Simulation summary

Crystal; Symmetry; System; Method; Remark; Result
TiZrN; Pmn2₁; (100) face, 7.9 Å thick; r2SCAN; -; computed electronic band gap 0.00 eV
Pt₂Fe; P6₃/mmc; -; r2SCAN; -; formation energy per atom -0.24 eV per atom
SbVO₄; P2₁/c; (001) face, 7.7 Å thick; SevenNet-0 (machine-learned potential); not the ground state; surface energy per unit area 0.92 J/m2
Sn₂Hf₂S₇Se; Pm; Bi incorporated on the Sn sublattice (next to 4 S and 2 Se), 1/4 substitution; LDA; doubtful: it includes the strain energy of another functional's geometry; ΔE_sub 0.91 eV